Calculated properties

| crystal | symmetry | theory | remark | result |
|---|---|---|---|---|
| a-Y₀.₈Al₀.₂O₀.₉₁N₀.₃₉/4H-SiC heterojunction | - | r2SCAN with hybrid band edges | a learned potential made the glass; this method failed a lab check: barrier for electrons | conduction band step from the semiconductor to the insulator -0.0960 eV |
| Mg in contact with CdSe(0001) | - | r2SCAN with HSE06 band edges | this method failed a lab check: a barrier's change between two contacts on one III–V crystal; this method failed a lab check: a barrier's change between two nitrides or other such compounds on Si or Ge | Schottky barrier to the conduction band -0.297 eV; Schottky barrier to the valence band 1.71 eV |
| vertical HfS₂/ZrSeS heterostructure of monolayers | - | r2SCAN+rVV10 | - | interlayer binding energy 13.6 meV/Å²; interfacial distance 3.32 Å; interfacial dipole step ΔV -0.0167 eV |
| VB₂(10-11) [P6/mmm] with an Ag(110) [Fm-3m] overlayer | - | r2SCAN+rVV10 | - | ideal work of separation (W_sep) 1.96 J m-2; shortest nearest-neighbour distance across the interface 2.20 Å; work function difference (film minus the substrate) -0.505 eV |
| ZrO₂(001) [P4₂/nmc] on top of GeAsSe(001) [Pnna] | - | r2SCAN+rVV10 with HSE06 band edges | - | valence band step from the substrate to the film -2.02 eV; conduction band step from the substrate to the film 1.40 eV |
| vertical SnSe/MgAl₂S₄ heterostructure of monolayers | - | r2SCAN+rVV10 with HSE06 band edges | - | conduction band step from the bottom layer to the top layer -0.200 eV |
| Mg₃Sb₂(10-11) [P-3m1] on top of GaGeTe(0001) [R-3m] | - | r2SCAN+rVV10 with HSE06 band edges | - | valence band step from the substrate to the film 0.796 eV; conduction band step from the substrate to the film 0.510 eV |
| ZrAl2Si | I-4m2 | r2SCAN | - | incompressibility 117 GPa |
| AlBa gate on a-HfO₂ | - | r2SCAN | a learned potential made the glass | work function of the separated electrode 2.34 eV; unrelaxed work of separation 1.98 J m-2 |
| Ca(BF₄)₂ | #142 | r2SCAN | - | total magnetic moment per atom 0.00 μB per atom |
| I-42d AgGaTe2(110) on I-42d CuInTe2(110) | - | r2SCAN+rVV10 | - | ideal work of separation (W_sep) 0.853 J m-2; shortest nearest-neighbour distance across the interface 2.58 Å; interface dipole barrier 0.0808 eV |
| CaO(100) [Fm-3m] with a CaWO₄(001) [I4₁/a] overlayer | - | r2SCAN+rVV10 | - | ideal work of separation (W_sep) 0.556 J m-2; shortest nearest-neighbour distance across the interface 2.32 Å; interface dipole barrier 1.80 eV |
| TiSi₂(010) [Cmcm] with a Nb₃Ge(100) [Pm-3n] overlayer | - | r2SCAN+rVV10 | - | ideal work of separation (W_sep) 4.13 J m-2; shortest nearest-neighbour distance across the interface 2.55 Å; work function difference (film minus the substrate) -1.68 eV |
| Ca2Hf3O8 | C2/m | r2SCAN | - | V/N 14.1 A^3/atom |
| Mg₄HgAl₂Te₄Se₄ | #119 | r2SCAN+rVV10 | - | theoretical band gap 1.55 eV |
| AlN(10-10) [P6₃mc] with a TbHg(111) [Pm-3m] overlayer, lattice match 2 | - | r2SCAN+rVV10 | - | shortest nearest-neighbour distance across the interface 2.32 Å; interface dipole barrier 0.276 eV |
| I4/m Hf5Te4(110) on P-3m1 SrZn2P2(0001) | - | r2SCAN+rVV10 with HSE06 band edges | this method failed a lab check: a barrier's change between two metals on one substrate | Schottky barrier to the conduction band 0.524 eV; Schottky barrier to the valence band 0.921 eV |
| SrO(100) [Fm-3m] with a ScS(100) [Fm-3m] overlayer | - | r2SCAN+rVV10 | - | shortest nearest-neighbour distance across the interface 2.35 Å; interface dipole barrier 2.80 eV |
| Os(0001) coating on ZrC(001) | - | r2SCAN+rVV10 | - | separation work 3.34 J m-2; interfacial work of adhesion (bounded above by 2γ of the metal) 3.34 J m-2; contact angle (CA) 94.7 °; film–substrate separation 1.54 Å |
| Ge–GaAs₀.₇₅Sb₀.₂₅ heterointerface (substrate: GaAs(110)) | - | HSE06 + spin-orbit coupling | - | valence band step from the second layer to the first layer 0.195 eV; theoretical E_g(first layer) 0.711 eV; theoretical E_g(second layer) 0.959 eV |
| P63/mmc Ru(10-10) on R-3m CdCl2(0001) | - | r2SCAN+rVV10 with HSE06 band edges | this method failed a lab check: a barrier's change between two metals on one substrate | Schottky barrier to the conduction band 1.07 eV; Schottky barrier to the valence band 3.79 eV |
| ZnTe–InAs₀.₅P₀.₅ heterointerface (substrate: InAs₀.₃₁₂₅P₀.₆₈₇₅(110)) | - | HSE06 + spin-orbit coupling | this method failed a lab check: barrier for electrons | conduction band step from the first layer to the second layer -1.38 eV |
| NaBaTiSbO₆ | #129 | r2SCAN | - | V/N 12.5 A^3/atom |
| HfO₂(111) [P2₁/c] with a RbF(100) [Fm-3m] overlayer | - | r2SCAN+rVV10 | - | ideal work of separation (W_sep) 0.614 J m-2; shortest nearest-neighbour distance across the interface 2.02 Å; interface dipole barrier -2.82 eV |